First-principles data

Compound & Symmetry & Case & Theory & Remark & Calculated total extent of surface states into the band gap [eV] & Calculated extension of filled surface states into the gap from the valence band edge [eV] & Calculated energy depth to which empty surface states extend into the bandgap [eV] \\
\hline
Ga$_4$SrO$_7$ & No. 176 & - & a search for surface states (r2SCAN) & may differ on a face or cut of like energy & 0.31 & 0.26 & 0.06 \\
Ga$_5$Be$_2$P$_5$Se$_2$ & No. 44 & face: (1 0 0) & a search for surface states (r2SCAN) & - & 0.55 & 0.01 & 0.55 \\
CrVO4-type InPO$_4$ & - & - & a search for surface states (r2SCAN) & - & 0.19 & 0.17 & 0.03 \\
ZnSO4 & Pna21 & - & a search for surface states (r2SCAN) & may differ on a face or cut of like energy & 0.29 & 0.29 & 0.00 \\
Be$_4$Se$_3$S & No. 31 & - & a search for surface states (r2SCAN) & may differ on a face or cut of like energy & 0.25 & 0.00 & 0.25 \\
Th$_2$N$_2$Te & No. 139 & - & a search for surface states (r2SCAN) & - & 0.31 & 0.00 & 0.31 \\
Si$_2$O$_3$Cl$_2$ & No. 148 & - & a search for surface states (r2SCAN+rVV10) & a learned potential puts a cut that couldn't be used 0.31 J/m² lower & 4.15 & 2.37 & 1.78 \\
AlBeZnAgTe$_4$ & No. 7 & - & a search for surface states (r2SCAN+rVV10) & may differ on a face or cut of like energy & 0.00 & 0.00 & 0.00 \\
CdMgTe$_2$ & No. 122 & - & a search for surface states (r2SCAN+rVV10) & may differ on a face or cut of like energy & 0.01 & 0.01 & 0.00 \\
scheelite-type YAsO4 & I41/a & - & a search for surface states (r2SCAN) & - & 0.19 & 0.17 & 0.02 \\
Ba4Ge5Si3O20 & P1 & - & a search for surface states (r2SCAN) & may differ on a face or cut of like energy & 0.37 & 0.21 & 0.16 \\
TiCu$_3$LiTe$_4$ & No. 215 & - & a search for surface states (r2SCAN) & - & 0.02 & 0.00 & 0.02 \\